Calculated properties

compound; space group; system; theory; result; experiment
Fe3Pd2; P4/mmm; -; DFT (PBEsol); bulk modulus 203 GPa; -
wurtzite GaAs; P63mc; -; DD-PBE0; "calculated widest band gap in the vicinity of the Fermi level 1.065 eV; calculated gap between the highest occupied and lowest unoccupied levels 1.065 eV"; GaAs (phase not stated): band gap 1.43 eV (E0 gap)
GeSi3; P-4m2; -; DFT (PBEsol); calculated energy band gap 0.4 eV; -
VNbO4; C2/m; (110) surface, 11.0 Å film; DFT (PBEsol); work function 4.3 eV; -